{"compound": "TiCuIn", "space_group": "P63/mmc", "method": "DFT-LDA", "density of states within about 0.2 eV of the Fermi level [states/eV per atom]": 0.877}